First-principles data

| Compound | Symmetry | Case | Functional | Result |
|---|---|---|---|---|
| Ag2GaAlO4 | P-3m1 | - | RPBE | calculated smallest valence-to-conduction band gap at the same k-point 2.364 eV |
| HfTeSe | P-3m1 | [1-100], [11-20] shear strain component = +2.25% | PBE+D3(BJ) | density of states N(E) averaged over approximately E_F ± 0.4 eV 0.238 states/eV per atom; energy difference ΔE with respect to the unstrained lattice 1.760 meV/atom; shear stress component 0.935 GPa |